orthorhombic Y2CuZn3 [Pmm2] / r2SCAN meta-GGA / mean Bader basin volume (Y): 16.2 Å³ / mean Bader basin volume (Cu): 20.6 Å³ / mean Bader basin volume (Zn): 21.3 Å³
triclinic KAgBr6 [P-1] / r2SCAN+rVV10 / mean Bader basin volume (K): 21.4 Å³ / mean Bader basin volume (Ag): 24.9 Å³ / mean Bader basin volume (Br): 35.3 Å³
monoclinic NpSn2Cl8 [C2/m] / r2SCAN+rVV10 / mean Bader basin volume (Np): 18.5 Å³ / mean Bader basin volume (Sn): 22.3 Å³ / mean Bader basin volume (Cl): 31.8 Å³
orthorhombic CuGa [Pnma] / r2SCAN meta-GGA / mean Bader basin volume (Cu): 13.3 Å³ / mean Bader basin volume (Ga): 14.7 Å³